Simulation summary

Task: estimate the r2SCAN, static, by perturbation theory result for MgHgSe2 in I-42d.
Answer: static powder d_eff 34.78 pm/V and static SHG d_max (parallel polarizations) 47.51 pm/V